Q: What does HSE06, with the vacuum from r²SCAN+rVV10 give for a (001)-oriented monoclinic Pb2LaO3I surface (space group P21/m)?
A: The ionisation energy by HSE06 at the most stable face is 4.51 eV and the electron affinity by HSE06 is 1.61 eV.

Q: What does HSE06, with the vacuum from r²SCAN+rVV10 give for a (100) slab of tetragonal MgGa2Se4 (magnesium gallium selenide) (space group I-4)?
A: The ionisation energy by HSE06 at the most stable face is 7.28 eV and the electron affinity by HSE06 is 4.31 eV.

Q: What does HSE06, with the vacuum from r²SCAN give for the (01-12) surface of delafossite AgScO2 (space group R-3m)?
A: The ionisation energy by HSE06 at the most stable face is 6.15 eV and the electron affinity by HSE06 is 2.61 eV.

Task: estimate the HSE06, with the vacuum from r²SCAN+rVV10 result for a (100)-oriented tetragonal Li2SrSnS4 surface (space group I-42m).
Answer: ionisation energy by HSE06 at the most stable face 7.28 eV and electron affinity by HSE06 3.63 eV

Q: What does HSE06, with the vacuum from r²SCAN+rVV10 give for a (010)-oriented orthorhombic InGaSeS2 surface (space group Cmc21)?
A: The ionisation energy by HSE06 at the most stable face is 6.69 eV and the electron affinity by HSE06 is 4.58 eV.

Q: What does HSE06, with the vacuum from r²SCAN+rVV10 give for the (112) surface of HgCrO4 (space group Cmcm)?
A: The ionisation energy by HSE06 at the most stable face is 7.73 eV and the electron affinity by HSE06 is 5.03 eV.

Q: What does HSE06, with the vacuum from r²SCAN+rVV10 give for the (0001) surface of K2LiBi (space group P63/mmc)?
A: The ionisation energy by HSE06 at the most stable face is 1.99 eV and the electron affinity by HSE06 is 1.21 eV.